First-principles data

## Ti4Pt4Sn3Si in P-43m
LAK results
remark: doubtful: it includes the strain energy of another functional's geometry
mixing energy relative to TiPtSn and TiPtSi in the F-43m structure: 19.47 meV/atom